Calculated properties

- MgMn₂Rh₃ (P4/mmm): r²SCAN density of states N(E) averaged over approximately EF ± 0.4 eV 0.800 states/eV per atom, spin polarization P close to the Fermi level 54.94 %, maximum local spin moment 3.770 μ_B
- RhCu₂In (P4/mmm), Ag incorporated on the Rh sublattice, substitution level 1/8: GGA-PBEsol density of states N(E) averaged over approximately EF ± 0.4 eV 0.297 states/eV per atom